We ran DFT (r2SCAN) on a Zn atom (bonded to 4 O; 2.80 Å from the defect) at interstitial H (charge -1; as H on metal; nearest metals Zn at 1.6 Å, Zn at 1.7 Å, Zn at 2.8 Å, Zn at 2.8 Å and Ga at 3.0 Å) in a-InGaZnO (In:Ga:Zn = 2:1:3) (remark: not checked against measurements; a learned potential made the glass; usually not the lowest form at this charge; without the cell's charged background, about 0.2 eV higher per unit of positive charge; with the core hole its sign may differ) and found that its initial-state Zn 1s binding-energy shift (relative to its element's mean in the defect-free film) is -0.03 eV and its initial-state Zn 1s binding-energy shift (relative to the same atom without the defect) is -0.02 eV. When a Zn atom (bonded to 3 O; to 4 O without the defect; 1.59 Å from the defect) at an O vacancy with one H 2.9 Å away (charge -1; as H on metal; the missing O was bonded to 4 Zn; the metals nearest to the vacant site are Zn at 1.5 Å, Zn at 1.6 Å, Zn at 1.8 Å, Zn at 2.3 Å and Zn at 3.2 Å) in amorphous In-Zn oxide (In:Zn = 1:2) is calculated with DFT (r2SCAN) (remark: not checked against measurements; a learned potential made the glass; it may ionize in a larger cell; metals trap two of the electrons, and in HSE06 such forms are almost never as stable as charge +1; without the cell's charged background, about 0.2 eV higher per unit of positive charge; with the core hole its sign may differ), the initial-state Zn 1s binding-energy shift (relative to its element's mean in the defect-free film) is 0.54 eV and the initial-state Zn 1s binding-energy shift (relative to the same atom without the defect) is 0.61 eV.